Relaxed structures from a DFT study of Si on Ga's site at the Sb core of the 90° Shockley partial in GaSb (F-43m)

They can include metastable forms and reference structures, such as a clean host or a free molecule. Learned potentials proposed many of the starting structures, and made any amorphous part.

The defect in the dipole's cell (Ga287Sb288Si, charge -3), relaxed in r2SCAN:
576
Lattice="21.2393 -21.3152 0.0118 23.7565 21.3152 -0.032 0 0 17.3492" pbc="T T T"
Sb 22.103 -18.215 0.025
Ga 24.576 -17.309 0.018
Sb 24.477 -14.651 0.009
Ga 19.443 -13.786 0.011
Ga 26.943 -13.709 0
Sb 11.874 -11.146 0.01
Sb 19.431 -11.118 0.007
Ga 21.944 -10.221 0.004
Sb 21.995 -7.56 0.006
Ga 16.985 -6.669 -0.002
Ga 24.507 -6.655 0.001
Ga 31.942 -6.682 -0.008
Ga 9.313 -6.631 0.011
Sb 39.255 -4.123 -0.007
Sb 9.226 -3.963 0.017
Sb 24.642 -3.997 0.006
Ga 34.513 -3.192 0.009
Ga 4.168 -3.102 0.021
Ga 19.669 -3.126 0.001
Ga 27.158 -3.086 -0.005
Sb 34.986 -0.581 0.042
Sb 20.016 -0.478 0.002
Sb 41.351 -0.504 0
Sb 27.467 -0.436 0.014
Ga 22.535 0.439 -0.005
Sb 22.833 3.089 -0.006
Sb 30.369 3.112 -0.016
Sb 15.502 3.23 -0.006
Ga 17.981 4.044 -0.007
Ga 25.352 4.003 -0.01
Ga 40.772 3.95 -0.016
Sb 33.054 6.598 -0.008
Sb 18.057 6.675 -0.015
Sb 25.484 6.662 -0.012
Ga 20.543 7.548 -0.012
Ga 35.604 7.457 -0.019
Ga 28.002 7.558 -0.014
Sb 20.58 10.19 -0.015
Sb 28.055 10.22 -0.015
Ga 23.063 11.099 -0.015
Ga 30.574 11.105 -0.017
Sb 15.614 13.646 -0.022
Sb 23.039 13.75 -0.015
Sb 30.559 13.773 -0.019
Ga 18.076 14.563 -0.016
Ga 25.526 14.654 -0.014
Sb 25.435 17.308 -0.013
Ga 20.44 18.162 -0.016
Sb 3.809 -0.445 0.116
Ga 1.275 0.449 0.07
Ga 8.605 0.432 0.078
Ga 14.94 0.669 0.344
Ga 12.654 0.663 1.343
Sb 13.238 -3.877 2.001
Sb 11.862 3.155 2.02
Sb 30.63 -11.072 2.136
Ga 13.18 -6.571 2.09
Ga 15.866 -3.062 2.142
Ga 7.021 4.065 2.123
Ga 14.272 4.149 2.126
Sb 36.848 6.478 2.15
Ga 9.409 7.614 2.091
Sb 31.852 10.219 2.15
Sb 18.335 -18.232 2.187
Ga 20.828 -17.319 2.189
Sb 20.725 -14.662 2.178
Sb 28.184 -14.609 2.151
Ga 15.617 -13.858 2.178
Ga 23.221 -13.763 2.174
Sb 15.635 -11.155 2.167
Sb 23.2 -11.105 2.17
Ga 10.623 -10.191 2.179
Ga 18.159 -10.241 2.178
Ga 25.693 -10.191 2.169
Ga 33.126 -10.24 2.151
Sb 18.214 -7.562 2.185
Sb 33.131 -7.611 2.157
Sb 10.642 -7.487 2.173
Sb 25.744 -7.537 2.167
Ga 35.63 -6.818 2.16
Ga 20.745 -6.676 2.177
Ga 28.245 -6.638 2.155
Sb 35.636 -4.21 2.161
Sb 5.473 -3.967 2.195
Sb 20.881 -4.012 2.186
Sb 28.37 -3.98 2.16
Ga 38.058 -3.221 2.165
Ga 23.414 -3.105 2.175
Ga 30.889 -3.117 2.161
Ga 7.979 -3.023 2.231
Sb 37.641 -0.619 2.169
Sb 23.702 -0.451 2.191
Sb 16.408 -0.443 2.241
Sb 31.195 -0.44 2.162
Si 33.719 0.297 2.156
Ga 18.901 0.428 2.199
Ga 42.511 0.434 2.169
Ga 26.237 0.466 2.174
Sb 34.196 2.924 2.157
Sb 4.588 3.104 2.174
Sb 19.134 3.084 2.163
Sb 26.581 3.114 2.162
Ga 36.903 3.733 2.156
Ga 21.629 3.986 2.167
Ga 29.13 4.007 2.16
Sb 21.754 6.641 2.158
Sb 29.256 6.673 2.156
Sb 14.34 6.759 2.155
Ga 16.841 7.549 2.155
Ga 31.801 7.535 2.154
Ga 24.251 7.553 2.159
Sb 16.859 10.175 2.152
Sb 24.305 10.211 2.156
Ga 19.34 11.061 2.154
Ga 26.807 11.117 2.156
Sb 19.316 13.697 2.153
Sb 26.796 13.778 2.157
Ga 21.78 14.624 2.152
Ga 29.303 14.683 2.157
Sb 21.688 17.272 2.151
Ga 24.146 18.19 2.151
Sb 23.793 20.845 2.171
Ga 5.105 0.463 2.265
Sb 7.693 -0.357 2.42
Sb 12.667 -0.386 3.872
Ga 12.089 -2.985 4.223
Ga 10.66 4.118 4.218
Sb 10.647 6.747 4.242
Sb 16.935 -14.704 4.347
Sb 24.475 -14.648 4.342
Ga 19.446 -13.793 4.347
Ga 26.954 -13.742 4.333
Sb 11.875 -11.148 4.343
Sb 19.436 -11.127 4.341
Sb 26.927 -11.089 4.331
Ga 14.384 -10.197 4.325
Ga 21.947 -10.227 4.338
Ga 29.412 -10.189 4.312
Sb 22.002 -7.566 4.337
Sb 14.414 -7.495 4.299
Sb 29.445 -7.545 4.325
Ga 24.51 -6.653 4.334
Ga 31.941 -6.687 4.326
Sb 39.26 -4.117 4.336
Sb 24.651 -3.997 4.334
Sb 32.026 -4.044 4.338
Ga 34.511 -3.192 4.311
Ga 27.165 -3.087 4.331
Sb 34.983 -0.581 4.272
Sb 41.358 -0.5 4.346
Sb 27.474 -0.437 4.324
Ga 1.249 0.452 4.349
Sb 38.274 2.956 4.34
Sb 15.419 3.096 4.271
Sb 22.841 3.091 4.337
Sb 30.37 3.111 4.335
Sb 8.196 3.232 4.326
Ga 32.969 3.905 4.346
Ga 40.771 3.943 4.324
Ga 17.91 3.967 4.325
Ga 25.36 4.01 4.334
Sb 18.029 6.618 4.321
Sb 33.055 6.595 4.313
Sb 25.496 6.672 4.326
Ga 20.518 7.517 4.326
Ga 35.606 7.456 4.318
Ga 13.121 7.612 4.322
Ga 28.016 7.576 4.325
Sb 13.121 10.233 4.32
Sb 20.564 10.166 4.322
Sb 28.08 10.245 4.322
Ga 15.627 11.036 4.321
Ga 23.048 11.083 4.323
Ga 30.606 11.151 4.317
Sb 15.618 13.654 4.321
Sb 23.025 13.737 4.322
Sb 30.625 13.837 4.318
Ga 18.08 14.569 4.322
Ga 25.509 14.642 4.321
Sb 25.409 17.296 4.322
Ga 20.447 18.166 4.322
Sb 22.108 -18.21 4.355
Ga 24.584 -17.302 4.353
Ga 16.959 -6.632 4.352
Ga 9.398 -6.513 4.351
Sb 17.053 -3.957 4.363
Sb 9.427 -3.799 4.357
Ga 4.131 -3.113 4.351
Ga 19.629 -3.106 4.351
Sb 3.766 -0.455 4.358
Sb 19.966 -0.456 4.432
Ga 38.803 0.31 4.365
Ga 15.151 0.421 4.391
Ga 22.506 0.441 4.384
Ga 30.007 0.472 4.353
Ga 8.8 0.668 4.691
Ga 11.079 0.658 5.696
Sb 11.809 3.151 6.367
Ga 9.418 7.591 6.431
Sb 18.338 -18.238 6.527
Ga 20.829 -17.325 6.525
Sb 20.725 -14.665 6.518
Sb 28.178 -14.604 6.517
Ga 15.625 -13.838 6.508
Ga 23.222 -13.768 6.514
Sb 15.643 -11.143 6.49
Sb 23.197 -11.108 6.509
Sb 30.634 -11.086 6.474
Ga 10.622 -10.196 6.51
Ga 18.167 -10.243 6.506
Ga 25.689 -10.195 6.497
Ga 33.119 -10.223 6.495
Sb 18.227 -7.57 6.501
Sb 33.128 -7.599 6.498
Sb 10.64 -7.493 6.515
Sb 25.736 -7.541 6.503
Ga 35.623 -6.791 6.491
Ga 20.755 -6.681 6.504
Ga 13.175 -6.574 6.489
Ga 28.234 -6.641 6.494
Sb 35.635 -4.181 6.488
Sb 5.445 -3.998 6.507
Sb 20.894 -4.02 6.501
Sb 28.355 -3.989 6.502
Sb 13.225 -3.879 6.479
Ga 38.07 -3.215 6.51
Ga 7.94 -3.052 6.505
Ga 23.427 -3.111 6.503
Ga 30.86 -3.104 6.504
Sb 37.614 -0.63 6.533
Sb 23.763 -0.462 6.514
Sb 31.188 -0.463 6.512
Ga 33.754 0.328 6.49
Ga 42.549 0.428 6.514
Ga 26.281 0.465 6.502
Sb 34.235 2.985 6.505
Sb 4.58 3.116 6.513
Sb 19.104 3.075 6.502
Sb 26.59 3.117 6.502
Ga 36.884 3.784 6.499
Ga 14.293 4.012 6.457
Ga 21.613 3.973 6.498
Ga 29.135 4.011 6.509
Ga 7.026 4.075 6.52
Sb 36.864 6.511 6.49
Sb 21.746 6.631 6.494
Sb 14.319 6.663 6.474
Sb 29.259 6.675 6.494
Ga 16.814 7.515 6.485
Ga 24.245 7.544 6.493
Ga 31.806 7.531 6.484
Sb 16.849 10.15 6.487
Sb 24.299 10.202 6.49
Sb 31.852 10.216 6.483
Ga 19.331 11.05 6.49
Ga 26.8 11.105 6.488
Sb 19.314 13.691 6.49
Sb 26.783 13.763 6.487
Ga 21.779 14.625 6.492
Ga 29.286 14.66 6.479
Sb 21.692 17.276 6.494
Ga 24.153 18.197 6.496
Sb 23.853 20.86 6.515
Ga 15.817 -3.022 6.555
Sb 7.348 -0.434 6.61
Ga 18.662 0.434 6.591
Ga 4.867 0.454 6.562
Sb 16.061 -0.359 6.742
Sb 11.077 -0.415 8.201
Ga 11.724 -3.011 8.549
Ga 29.411 -10.189 8.643
Sb 14.449 -7.542 8.635
Ga 10.673 4.099 8.556
Sb 10.637 6.728 8.601
Ga 13.12 7.581 8.638
Sb 13.119 10.21 8.643
Sb 15.609 13.654 8.648
Sb 22.103 -18.215 8.7
Ga 24.576 -17.31 8.692
Sb 16.934 -14.691 8.682
Sb 24.476 -14.652 8.683
Ga 19.445 -13.784 8.685
Ga 26.942 -13.711 8.674
Sb 11.876 -11.137 8.683
Sb 19.432 -11.116 8.681
Sb 26.92 -11.069 8.67
Ga 14.396 -10.227 8.662
Ga 21.944 -10.221 8.677
Sb 21.995 -7.559 8.68
Sb 29.444 -7.547 8.658
Ga 16.987 -6.667 8.672
Ga 24.506 -6.655 8.675
Ga 31.937 -6.684 8.667
Ga 9.314 -6.631 8.684
Sb 39.257 -4.129 8.675
Sb 9.227 -3.963 8.691
Sb 17.116 -4.003 8.668
Sb 24.64 -3.998 8.679
Sb 32.02 -4.047 8.668
Ga 34.511 -3.212 8.665
Ga 4.168 -3.103 8.695
Ga 19.67 -3.125 8.675
Ga 27.154 -3.086 8.672
Sb 34.967 -0.623 8.663
Sb 20.018 -0.477 8.675
Sb 41.357 -0.498 8.676
Sb 27.454 -0.436 8.683
Ga 38.809 0.319 8.678
Ga 1.276 0.448 8.742
Ga 22.538 0.439 8.667
Ga 29.989 0.46 8.677
Sb 38.274 2.969 8.664
Sb 8.257 3.113 8.658
Sb 22.833 3.09 8.668
Sb 30.388 3.105 8.669
Sb 15.501 3.23 8.669
Ga 32.987 3.937 8.67
Ga 17.981 4.045 8.668
Ga 25.352 4.002 8.669
Ga 40.769 3.953 8.659
Sb 33.052 6.621 8.66
Sb 18.056 6.676 8.661
Sb 25.486 6.661 8.663
Ga 20.543 7.548 8.662
Ga 35.606 7.47 8.658
Ga 28.004 7.559 8.663
Sb 20.58 10.189 8.659
Sb 28.055 10.22 8.66
Ga 15.62 11.032 8.65
Ga 23.063 11.099 8.66
Ga 30.575 11.104 8.654
Sb 23.039 13.75 8.66
Sb 30.56 13.772 8.653
Ga 18.076 14.558 8.659
Ga 25.526 14.654 8.66
Sb 25.435 17.308 8.661
Ga 20.438 18.166 8.661
Sb 3.809 -0.446 8.789
Ga 8.605 0.432 8.752
Ga 14.941 0.669 9.019
Ga 12.654 0.663 10.018
Sb 13.239 -3.875 10.675
Sb 11.862 3.155 10.694
Sb 28.183 -14.61 10.826
Ga 23.22 -13.765 10.848
Sb 15.643 -11.14 10.842
Sb 23.198 -11.107 10.844
Sb 30.629 -11.073 10.81
Ga 25.69 -10.194 10.843
Ga 33.125 -10.239 10.826
Sb 33.13 -7.612 10.832
Sb 10.643 -7.483 10.847
Sb 25.738 -7.542 10.842
Ga 35.628 -6.812 10.835
Ga 13.181 -6.568 10.765
Ga 28.237 -6.645 10.83
Sb 35.63 -4.206 10.835
Sb 28.36 -3.993 10.835
Ga 38.056 -3.221 10.84
Ga 15.867 -3.061 10.816
Ga 23.415 -3.104 10.85
Ga 30.865 -3.104 10.836
Sb 37.621 -0.627 10.846
Sb 31.186 -0.463 10.836
Ga 33.746 0.329 10.831
Ga 42.522 0.435 10.843
Ga 26.234 0.465 10.849
Sb 34.236 2.986 10.831
Sb 4.587 3.103 10.849
Sb 19.134 3.085 10.838
Sb 26.586 3.113 10.837
Ga 36.886 3.781 10.83
Ga 21.628 3.986 10.842
Ga 29.139 4.005 10.835
Ga 7.02 4.064 10.797
Ga 14.272 4.149 10.801
Sb 36.866 6.51 10.824
Sb 21.754 6.641 10.833
Sb 29.259 6.672 10.831
Sb 14.34 6.76 10.829
Ga 31.801 7.544 10.829
Ga 9.408 7.613 10.766
Ga 16.839 7.554 10.83
Ga 24.252 7.552 10.833
Sb 16.856 10.182 10.826
Sb 24.305 10.211 10.83
Sb 31.852 10.226 10.824
Ga 19.34 11.059 10.829
Ga 26.808 11.118 10.83
Sb 19.316 13.693 10.827
Sb 26.796 13.779 10.831
Ga 21.779 14.624 10.827
Ga 29.305 14.681 10.832
Sb 21.688 17.272 10.826
Ga 24.146 18.189 10.826
Sb 23.799 20.846 10.845
Sb 18.335 -18.231 10.862
Ga 20.827 -17.319 10.863
Sb 20.725 -14.662 10.853
Ga 15.626 -13.837 10.853
Ga 10.624 -10.186 10.854
Ga 18.165 -10.232 10.853
Sb 18.217 -7.555 10.86
Ga 20.748 -6.672 10.851
Sb 5.474 -3.969 10.87
Sb 20.882 -4.009 10.861
Ga 7.98 -3.024 10.905
Sb 23.7 -0.451 10.866
Sb 16.41 -0.442 10.916
Ga 18.905 0.428 10.874
Ga 5.104 0.462 10.94
Sb 7.693 -0.357 11.095
Sb 12.667 -0.386 12.547
Ga 12.09 -2.985 12.898
Sb 15.419 3.096 12.946
Ga 10.66 4.118 12.893
Sb 10.647 6.747 12.917
Sb 22.107 -18.21 13.03
Ga 24.583 -17.303 13.027
Sb 16.938 -14.7 13.019
Sb 24.474 -14.649 13.017
Ga 19.447 -13.79 13.022
Ga 26.953 -13.743 13.008
Sb 11.877 -11.139 13.019
Sb 19.437 -11.125 13.016
Sb 26.925 -11.091 13.006
Ga 14.386 -10.19 13
Ga 21.947 -10.226 13.014
Ga 29.41 -10.192 12.987
Sb 22.002 -7.566 13.012
Sb 14.415 -7.49 12.975
Sb 29.442 -7.549 12.998
Ga 24.509 -6.653 13.009
Ga 31.937 -6.689 13
Ga 16.961 -6.63 13.027
Ga 9.399 -6.513 13.027
Sb 39.263 -4.124 13.004
Sb 17.055 -3.955 13.039
Sb 24.649 -3.998 13.01
Sb 32.018 -4.05 13.003
Sb 9.428 -3.799 13.032
Ga 34.509 -3.213 13.004
Ga 4.132 -3.114 13.026
Ga 19.631 -3.105 13.026
Ga 27.162 -3.087 13.003
Sb 34.964 -0.624 12.998
Sb 3.767 -0.455 13.034
Sb 41.366 -0.494 13.019
Sb 27.462 -0.437 13.004
Ga 38.815 0.317 13.009
Ga 1.249 0.451 13.026
Ga 29.995 0.46 12.998
Sb 38.273 2.967 12.999
Sb 22.841 3.091 13.011
Sb 30.389 3.104 13
Sb 8.196 3.232 13
Ga 32.989 3.935 12.993
Ga 40.769 3.947 12.998
Ga 17.909 3.968 12.999
Ga 25.36 4.008 13.005
Sb 18.028 6.619 12.994
Sb 33.054 6.618 12.995
Sb 25.497 6.671 13.001
Ga 20.518 7.516 13.001
Ga 35.608 7.468 12.99
Ga 13.121 7.613 12.997
Ga 28.017 7.577 12.997
Sb 13.121 10.233 12.994
Sb 20.564 10.165 12.997
Sb 28.081 10.246 12.996
Ga 15.625 11.044 12.998
Ga 23.048 11.083 12.997
Ga 30.607 11.15 12.995
Sb 15.613 13.663 13
Sb 23.025 13.736 12.996
Sb 30.626 13.836 12.995
Ga 18.081 14.565 12.995
Ga 25.509 14.642 12.996
Sb 25.409 17.296 12.997
Ga 20.445 18.17 12.995
Sb 19.968 -0.456 13.109
Ga 15.152 0.422 13.065
Ga 22.509 0.441 13.061
Ga 8.799 0.668 13.366
Ga 11.079 0.658 14.371
Sb 11.808 3.151 15.042
Sb 30.634 -11.086 15.149
Ga 14.293 4.012 15.132
Sb 14.319 6.663 15.149
Ga 9.418 7.591 15.106
Sb 18.338 -18.238 15.2
Ga 20.829 -17.325 15.2
Sb 20.725 -14.665 15.193
Sb 28.178 -14.604 15.192
Ga 15.625 -13.838 15.18
Ga 23.222 -13.767 15.189
Sb 15.643 -11.143 15.165
Sb 23.197 -11.107 15.184
Ga 10.622 -10.196 15.188
Ga 18.167 -10.243 15.181
Ga 25.689 -10.195 15.172
Ga 33.119 -10.223 15.17
Sb 18.227 -7.57 15.176
Sb 33.128 -7.599 15.172
Sb 10.64 -7.493 15.192
Sb 25.736 -7.541 15.177
Ga 35.623 -6.791 15.181
Ga 20.755 -6.681 15.18
Ga 13.175 -6.574 15.165
Ga 28.235 -6.641 15.167
Sb 35.636 -4.181 15.182
Sb 5.445 -3.998 15.183
Sb 20.895 -4.02 15.177
Sb 28.356 -3.989 15.174
Sb 13.225 -3.879 15.155
Ga 38.071 -3.214 15.169
Ga 7.94 -3.052 15.18
Ga 23.428 -3.111 15.179
Ga 30.861 -3.104 15.169
Ga 15.818 -3.021 15.231
Sb 37.616 -0.63 15.154
Sb 23.764 -0.462 15.195
Sb 31.19 -0.463 15.162
Ga 33.757 0.328 15.178
Ga 42.55 0.428 15.189
Ga 4.867 0.454 15.238
Ga 26.282 0.465 15.182
Sb 34.236 2.985 15.159
Sb 4.58 3.116 15.188
Sb 19.104 3.075 15.176
Sb 26.59 3.117 15.173
Ga 36.885 3.784 15.163
Ga 21.613 3.973 15.172
Ga 29.135 4.011 15.159
Ga 7.026 4.075 15.195
Sb 36.864 6.511 15.16
Sb 21.746 6.631 15.169
Sb 29.259 6.675 15.167
Ga 16.814 7.515 15.159
Ga 24.245 7.544 15.166
Ga 31.806 7.531 15.167
Sb 16.849 10.15 15.16
Sb 24.299 10.202 15.165
Sb 31.852 10.217 15.165
Ga 19.332 11.05 15.165
Ga 26.8 11.105 15.163
Sb 19.314 13.69 15.165
Sb 26.783 13.763 15.162
Ga 21.779 14.625 15.166
Ga 29.286 14.66 15.155
Sb 21.692 17.276 15.165
Ga 24.153 18.197 15.171
Sb 23.854 20.86 15.194
Sb 7.347 -0.434 15.286
Ga 18.662 0.434 15.266
Sb 16.061 -0.359 15.417
Sb 11.076 -0.415 16.876
Ga 11.723 -3.011 17.224
Ga 10.673 4.099 17.231
Sb 26.922 -11.067 17.344
Ga 14.394 -10.233 17.337
Ga 29.413 -10.186 17.318
Sb 14.448 -7.547 17.31
Sb 29.447 -7.542 17.332
Sb 17.115 -4.005 17.344
Sb 32.028 -4.041 17.334
Ga 38.801 0.312 17.319
Ga 30.004 0.471 17.321
Sb 38.276 2.958 17.324
Sb 8.257 3.113 17.332
Ga 32.968 3.906 17.317
Sb 10.637 6.728 17.276
Ga 13.12 7.58 17.313
Sb 13.12 10.209 17.317
Ga 15.623 11.025 17.327
Sb 16.931 -14.695 17.354
